an Ir2CoTa(111) slab (space group P4/mmm) was studied in learned potential, on a structure that it relaxed and DFT didn't, where its adsorption energy of H by a learned potential, on a structure that it relaxed and DFT didn't equals -0.73 eV. Within learned potential, on a structure that it relaxed and DFT didn't, the (100) surface of CsPt2Cd3 (space group Cmcm) (slab: large) is found to have an adsorption energy of H by a learned potential, on a structure that it relaxed and DFT didn't of -0.50 eV. Within learned potential, on a structure that it relaxed and DFT didn't, a TiHf3C2N2(01-18) slab (space group R-3m) (slab: large) is found to have an adsorption energy of H by a learned potential, on a structure that it relaxed and DFT didn't of -0.27 eV, an adsorption energy of N by a learned potential, on a structure that it relaxed and DFT didn't of -0.23 eV and an adsorption energy of H less that of N by a learned potential, on a structure that it relaxed and DFT didn't of -0.04 eV. an AuWTa(001) slab (space group P4/nmm) was studied in learned potential, on a structure that it relaxed and DFT didn't, where its adsorption energy of H by a learned potential, on a structure that it relaxed and DFT didn't equals -0.14 eV. The (100) surface of AlV2O4 (space group Fd-3m) (slab: large) was studied in learned potential, on a structure that it relaxed and DFT didn't, where its adsorption energy of H by a learned potential, on a structure that it relaxed and DFT didn't equals -0.86 eV. Within learned potential, on a structure that it relaxed and DFT didn't, a Pd2Mg2Li(001) slab (space group I4/mmm) is found to have an adsorption energy of H by a learned potential, on a structure that it relaxed and DFT didn't of 0.09 eV, an adsorption energy of CO by a learned potential, on a structure that it relaxed and DFT didn't of -0.22 eV and an adsorption energy of H less that of CO by a learned potential, on a structure that it relaxed and DFT didn't of 0.31 eV. a TiNi2Ge(10-12) slab (space group P6_3/mmc) was studied in learned potential, on a structure that it relaxed and DFT didn't, where its adsorption energy of H by a learned potential, on a structure that it relaxed and DFT didn't equals -0.75 eV, its adsorption energy of OH by a learned potential, on a structure that it relaxed and DFT didn't equals -1.68 eV and its adsorption energy of H less that of OH by a learned potential, on a structure that it relaxed and DFT didn't equals 0.93 eV. a W2Ta5C5(001) slab (space group P4/nmm) (slab: large) was studied in learned potential, on a structure that it relaxed and DFT didn't, where its adsorption energy of H by a learned potential, on a structure that it relaxed and DFT didn't equals 0.24 eV, its adsorption energy of S by a learned potential, on a structure that it relaxed and DFT didn't equals -0.60 eV and its adsorption energy of H less that of S by a learned potential, on a structure that it relaxed and DFT didn't equals 0.84 eV. Within learned potential, on a structure that it relaxed and DFT didn't, the (001) surface of Mn3FeZnAl3 (space group P4mm) (slab: large) is found to have an adsorption energy of H by a learned potential, on a structure that it relaxed and DFT didn't of -0.38 eV, an adsorption energy of N by a learned potential, on a structure that it relaxed and DFT didn't of -1.52 eV and an adsorption energy of H less that of N by a learned potential, on a structure that it relaxed and DFT didn't of 1.14 eV. Within learned potential, on a structure that it relaxed and DFT didn't, a VTiTe2(10-11) slab (space group P-3m1) (slab: large) is found to have an adsorption energy of H by a learned potential, on a structure that it relaxed and DFT didn't of -0.33 eV. Within learned potential, on a structure that it relaxed and DFT didn't, the (112) surface of ZrCuGe2 (space group P4/nmm) (slab: large) is found to have an adsorption energy of H by a learned potential, on a structure that it relaxed and DFT didn't of -0.57 eV, an adsorption energy of OH by a learned potential, on a structure that it relaxed and DFT didn't of -1.28 eV and an adsorption energy of H less that of OH by a learned potential, on a structure that it relaxed and DFT didn't of 0.71 eV. a Ni2Cu14Te15(001) slab (space group Pm) (slab: large) was studied in learned potential, on a structure that it relaxed and DFT didn't, where its adsorption energy of H by a learned potential, on a structure that it relaxed and DFT didn't equals -0.37 eV, its adsorption energy of S by a learned potential, on a structure that it relaxed and DFT didn't equals -1.79 eV and its adsorption energy of H less that of S by a learned potential, on a structure that it relaxed and DFT didn't equals 1.42 eV.